amorphous multicomponent oxide with In, Ga and Zn cations in a mole ratio of 2:3:1, Ga atom (bonded to 5 O at 1.83 to 2.10 Å), defect-free, quenched sample 8 by r²SCAN (remark: such values missed their lab check; a learned potential made the glass) -> C_Q(⁷¹Ga) -25.7 MHz, EFG asymmetry parameter η 0.56
a single N adatom on Rh(111) by GGA-PBEsol (remark: the same calculation in r2SCAN+rVV10 missed its lab check on barriers) -> activation energy for adatom hopping along the easiest direction 0.764 eV